Computed values

[r2SCAN on HSE06 geometries] α-aluminum oxide [R-3c], pair made of fluorine substituting for oxygen and zinc substituting for aluminum, charge +1, spin 1/2, about C1 symmetry, nucleus: Al with 6 O at 1.85 to 1.95 Å, 1.95 Å from the atom with the most spin: ²⁷Al quadrupolar coupling constant = 3.81 MHz, spin-up minus spin-down electron count in the atom's Voronoi cell = -0.005 electrons
[DD-PBE0 on HSE06 geometries] aluminum nitride, pair made of beryllium substituting for aluminum and a missing nitrogen atom, charge -1, spin 1/2, about Cs symmetry, nucleus: Al with 4 N at 1.86 to 1.91 Å, 5.86 Å from the atom with the most spin, mean of 2 alike (remark: the sign means little, as η is near 1): ²⁷Al quadrupolar coupling constant = 2.82 MHz